Calculations on trigonal Al₆C₆CaMg₂ in P-31m with HSE06 (remark: doubtful: it includes the strain energy of another functional's geometry) yield an excess enthalpy over a mechanical mixture of P-3m1 MgAl₂C₂ and P-3m1 CaAl₂C₂ of 19.62 meV/atom.